r²SCAN gives Lu8O8H7F (space group R3m) (at 10 GPa) an electron effective mass of 0.85 mₑ. HSE06 predicts that SrPbSCl2 (space group P2/m) has an electron effective mass of 0.56 mₑ. WC gives RbMgCuTe₂ (space group I-4m2, No. 119) an electron effective mass of 0.16 mₑ. LDA gives C5H5FIN (space group P21/m) (remark: doubtful) an electron effective mass of 2.41 mₑ. GLLB-SC gives wurtzite ZnTe (space group P63mc) (-1% uniaxial strain along [11-20]) an electron effective mass of 0.10 mₑ. In experiments on unstrained ZnTe (F-43m), the electron mass is 0.124 m_e. PBEsol gives Na₂Sb₂SeS₃ (space group R-3m, No. 166) an electron effective mass of 0.21 mₑ. LMBJ gives CaLi₄As₂ (space group C2/m, No. 12) (lattice parameters set to CaLi₄P₂ values) (remark: doubtful) an electron effective mass of 0.47 mₑ. OFR2 gives Mo₃S₄Se₂ (space group Cm, No. 8) (under biaxial strain of +3% in the (001) plane) (remark: doubtful) an electron effective mass of 0.69 mₑ.